DFT results

formula  system  theory  remark  result
•N≡Al2Ga center near the SiO2 interface with polar Al0.25Ga0.75N surfaces  0.8 Å into the Al0.25Ga0.75N from interface 2, the N face, (000-1), of Al0.25Ga0.75N against SiO2, total charge 0, reaction: N• + H2 → N-H + H  r²SCAN  one path at one site in one model; not checked against measurements  energy of the initial state relative to the neutral dangling bond alone and H2 in the gas 0.60 eV; energy of the transition state relative to the neutral dangling bond alone and H2 in the gas 0.66 eV; energy of the final state relative to the neutral dangling bond alone and H2 in the gas 0.11 eV; reaction energy from separated reactants to separated products -0.10 eV
2D NbOCl2 (monolayer, NbOI2 prototype)  at +4% strain along the metal-oxygen chain axis with the other axis held, relaxed from a polar start  LDA  not checked against measurements  lattice constant along the metal-oxygen chain axis 3.974 Å; lattice constant along the halogen-bridged axis 6.590 Å; thickness between its outer atomic planes 3.82 Å; metal dimerization (long minus short metal-metal distance across the halogen bridges) 0.766 Å; in-plane 2D polarization 219 pC/m; effective charge of a metal atom over its polar displacement 9.0 e
reaction Ru(C6H6)(chd)* → Ru(chd)* + C6H6* on Ru(0001) precovered with 1.3 chd per nm²  1.59 nm² cell, chd: 1,3-cyclohexadiene  optB88-vdW//rev-vdW-DF2  the same calculation in rev-vdW-DF2 missed its lab check on clean surfaces' barriers; the search may have missed a lower arrangement of the layer; the path may rise further; any barrier to entering the layer is left out; only an estimate, as no saddle converged  energy of the transition state relative to the gas-phase reactant -0.26 eV
a-InZnO (In:Zn = 1:1)  In atom (bonded to 6 O; 3.68 Å from the defect) at interstitial H (charge -1; as H on metal; nearest metals Zn at 1.7 Å, In at 1.9 Å, Zn at 2.5 Å, Zn at 3.2 Å and In at 3.3 Å)  LAK on r2SCAN geometries  such values missed their lab check, which had only other elements; a learned potential made the glass; usually not the lowest form at this charge; the sign means little, as η is near 1  quadrupole coupling C_Q of ¹¹⁵In -209 MHz